Computed values

paratellurite (tellurium dioxide)
functional: r²SCAN
density ρ: 5.86 g/cm³
energy above the lowest-energy combination of other phases: -63 meV per atom
cohesive energy per atom: 3.71 eV atom⁻¹
experiment: density = 6 g/cm³ (paratellurite, 293 K), cohesive energy = 3.57 eV per atom (heats of formation)